Formula, System, Theory, Remark, Transition-state energy relative to the separated reactants [eV], Surface reaction barrier starting from the adsorbed state [eV]
amorphous SiO2 with 4.1 OH per nm², "reaction O-H* + Hf(OtBu)4 → O-Hf(OtBu)3* + tBuOH (Hf(OtBu)4 = tetrakis(tert-butoxo)hafnium) at a full inhibitor layer of (dimethylamino)trimethylsilane (bound by SiMe3(NMe2) + H* → SiC3H9* + C2H7N; 2.8 per nm²), 1.45 nm² cell", HSE06-D3(BJ)//r2SCAN+rVV10, "not checked against measurements; from a constrained structure, not a true saddle; one patch of a glass that a learned potential made; the slab has a lower form", 1.52, 2.41